Calculated properties

formula	symmetry	method	cell volume per atom [Å3/atom]
C13H11BF2N2O	P-1	r2SCAN+rVV10	9